Simulation summary

C₁₂H₁₂N₄O₇ (space group #4) by r²SCAN+rVV10 => 2p orbital population per C atom (occupied states) 2.6, C 2p-band center vs. VBM (occupied states) -4.95 eV, 1s orbital population per H atom (occupied states) 0.6, H 1s-band center vs. VBM (occupied states) -5.72 eV, 2p orbital population per O atom (occupied states) 4.5, O 2p-band center vs. VBM (occupied states) -3.68 eV
Rb3ReF8 (space group P63mc) by DFT-r2SCAN => dNN(Re–F) 1.94 Å, dNN(Rb–F) 2.79 Å